rhombohedral TlInS2 in R-3m, rhombohedral; r²SCAN; ΔE_f -0.7 eV atom⁻¹
tetragonal Bi2PdO4 in P4/ncc, tetragonal; GGA-PBEsol; ΔE_f -1.0 eV atom⁻¹
orthorhombic La2Pd4Al5 in Fmmm, orthorhombic; r²SCAN; ΔE_f -0.9 eV atom⁻¹
monoclinic ThHfZr2TeS11 in Pm, monoclinic; r2SCAN+rVV10; ΔE_f -1.4 eV atom⁻¹
orthorhombic Ag2HfTiO2(AsO4)2 in Pna21, orthorhombic; r2SCAN+rVV10; ΔE_f -2.0 eV atom⁻¹
rhombohedral Ra7Th(BO3)6 in R-3, rhombohedral; r²SCAN; ΔE_f -3.0 eV atom⁻¹
orthorhombic K3CuSn2Si2 in Pmmn, orthorhombic; HSE; ΔE_f -0.1 eV atom⁻¹
rhombohedral Tb4YN3 in R-3m, rhombohedral; r²SCAN; ΔE_f -1.4 eV atom⁻¹
tetragonal TlCuCd2Sb2Se4S2 in I-4, tetragonal; r²SCAN; ΔE_f -0.5 eV atom⁻¹
Heusler ScNi2Sn in Fm-3m; r²SCAN; ΔE_f -0.5 eV atom⁻¹
orthorhombic In5S5Br in Pmn21, orthorhombic; r2SCAN+rVV10; ΔE_f -0.8 eV atom⁻¹
Ir2Ga3 in P-3m1; r²SCAN; ΔE_f -0.4 eV atom⁻¹